DFT results

compound, space group, case, method, remark, substitution energy E_sub [eV]
PtBaGe3, "I4mm, tetragonal", "Bi_Ge defect (5-fold site), 1 of 15 replaced", mBEEF, doubtful: it includes the strain energy of another functional's geometry, 0.38
CrRb2H5, "P4/mmm, tetragonal", "Cd_Cr defect, 1 of 4 replaced", DFT-PBEsol, not the ground state, 0.91